Calculated properties

We ran DD-RSH-CAM on carbon disulfide [Pa$\bar{3}$] and found that its calculated bandgap energy is 6.23 eV.
We ran DFT (r2SCAN) on Zr2RuGe2 [P4/mbm] (-1% uniaxial strain along [110]) and found that its average Poisson strain is 0.269 %.